DFT results

Formula; Space group; Case; Theory; Remark; Result
rhombohedral BSi₂V; No. 160; -; PBE; -; "near-Fermi-level density of states (DOS, window half-width ≈ 0.2 eV) 0.449 states/eV per atom; mean Fermi velocity ⟨v_F⟩ 4.627 10⁵ m/s"
orthorhombic AgLiNbZr; No. 25; +2% (100) biaxial strain, out-of-plane dimension fixed; r2SCAN; -; "near-Fermi-level density of states (DOS, window half-width ≈ 0.2 eV) 0.907 states/eV per atom; average in-plane stress (σ_xx + σ_yy)/2 (tensile > 0) 3.301 GPa"
orthorhombic Co₂Pd; No. 71; -; r2SCAN; -; "near-Fermi-level density of states (DOS, window half-width ≈ 0.2 eV) 0.997 states/eV per atom; mean Fermi velocity ⟨v_F⟩ 3.196 10⁵ m/s; DOS spin polarization near E_F -75.65 %; largest local spin magnetic moment μ_spin 1.977 μ_B"
EuGe2-type CaSi2; P-3m1; -; revPBE; -; "near-Fermi-level density of states (DOS, window half-width ≈ 0.2 eV) 0.174 states/eV per atom; mean Fermi velocity ⟨v_F⟩ 6.230 10⁵ m/s; relative energy vs. the R3̄m polymorph 20.77 meV per atom"
hexagonal LiMgSn; No. 194; -; PBE; -; near-Fermi-level density of states (DOS, window half-width ≈ 0.2 eV) 0.383 states/eV per atom
cubic MgPb₃; No. 221; lattice parameters set to MgIn₃ values; PBE; -; near-Fermi-level density of states (DOS, window half-width ≈ 0.2 eV) 0.349 states/eV per atom
hexagonal BGa₂N₄Sb; No. 187; -; r2SCAN; -; near-Fermi-level density of states (DOS, window half-width ≈ 0.2 eV) 0.222 states/eV per atom
tetragonal Al₃IrNiPt; No. 99; -; PBE; doubtful: the average over energy may be far from the value at the Fermi level itself, and can even change the other way; near-Fermi-level density of states (DOS, window half-width ≈ 0.2 eV) 0.321 states/eV per atom
fluorite-type NiSi₂; -; -; SCAN; -; "near-Fermi-level density of states (DOS, window half-width ≈ 0.2 eV) 0.275 states/eV per atom; mean Fermi velocity ⟨v_F⟩ 6.647 10⁵ m/s"
FeB-type TiSi; Pnma; -2.4% biaxial strain in the (100) plane; PBEsol; -; near-Fermi-level density of states (DOS, window half-width ≈ 0.2 eV) 0.326 states/eV per atom
Sc3Ta3Al2N2; Amm2; +3% uniaxial strain along [100]; PBE; -; near-Fermi-level density of states (DOS, window half-width ≈ 0.2 eV) 0.646 states/eV per atom
orthorhombic Mn₂Nb₂ScTa; No. 44; (001)-plane biaxial strain: -2%; PBE; -; near-Fermi-level density of states (DOS, window half-width ≈ 0.2 eV) 0.708 states/eV per atom